Computed values

MgZnSe₂ (P4̄m2), substitutional W on the Mg site (WMg), ordered alloy; DD-RSH-CAM; shortest W–Se separation, defect charge 0 2.53 angstrom; Δr(W) from the lattice site, q = 0 0.26 angstrom; shortest W–Se separation, defect charge -1 2.53 angstrom; Δr(W) from the lattice site, q = -1 0.56 angstrom